Computed values

1. silicon (Si), Al$_{Si}$–Fe$_{i}$ complex, charge 0, spin 3/2, about Cs symmetry, nucleus: Si with 4 Si at 2.32 to 2.35 Å, 4.82 Å from the atom with the most spin: DD-PBE0 on HSE06 geometries net spin on the atom (in its Voronoi cell) 0.031 electrons